MVS gives Cd$_{3}$SeTe$_{2}$ (space group Immm) a mean density of states in a window of roughly ±0.2 eV centred on E$_{F}$ of 0.074 states/eV per atom.

DFT-r2SCAN gives Al$_{3}$Ru$_{6}$Ta$_{2}$Zn (space group I4mm) an enthalpy of formation of -0.61 eV per atom.

DFT-HSE06 gives NbPtTa (space group Fmmm) (same cell size and shape as TaNbCo) a mean density of states in a window of roughly ±0.2 eV centred on E$_{F}$ of 0.626 states/eV per atom.

DFT-PBEsol gives Al$_{3}$As$_{2}$GaP$_{2}$ (space group Amm2) (-1.6% uniaxial strain parallel to [100]) a lowest optical phonon frequency at Γ (imaginary shown as negative) of 70.59 cm-1.

r2SCAN+SOC predicts that AsBaF (space group Cmcm) (remark: doubtful) has a mean density of states in a window of roughly ±0.2 eV centred on E$_{F}$ of 0.163 states/eV per atom.

DFT-PBEsol predicts that PbS$_{2}$Se$_{3}$Sn$_{4}$ (space group Imm2) (pressure: 3 GPa) (remark: without LO-TO splitting) has a highest Γ-point phonon frequency of 205 cm-1.

PET-MAD-S 1.6+D3(BJ) (machine-learned potential) predicts that CdO$_{6}$Zn$_{5}$ (space group P31m) has an orientation-averaged phonon thermal conductivity at 300 K of 15.06 W/mK, an in-plane (⊥ c) lattice thermal conductivity at 300 K of 14.29 W/mK, a lattice thermal conductivity κ$_{L}$ along c at 300 K of 16.61 W/mK and a mean κ$_{lat}$ of the monoisotopic crystal at T = 300 K of 16.08 W/mK.

AK13 gives K2SrTa2O7 (space group I4/mmm) (at 6 GPa) a mean high-frequency relative permittivity of 3.738, a directionally averaged long-wavelength refractive index of 1.933 and a birefringence (n$_{e}$ − n$_{o}$) of -0.108.

DFT-r2SCAN predicts that Al5As2Sb3 (space group Imm2) has an electron effective mass of 0.35 m0.

DFT-PBEsol predicts that IrMgSc$_{2}$ (space group P4/mmm) (same cell size and shape as MgSc$_{2}$Ni) (remark: doubtful) has an electron-phonon resistivity at 300 K of 50.6 μΩ·cm.

DFT-PBEsol gives AgAl3As2Te2 (space group P-4m2) (+1.6% biaxial strain in the (100) plane) (remark: without LO-TO splitting) a highest Γ-point phonon frequency of 363 cm-1.

TM predicts that Mo$_{4}$N$_{4}$Zr (space group I4/m) (remark: doubtful: it includes the strain energy of another functional's geometry) has an enthalpy of formation of -0.57 eV per atom.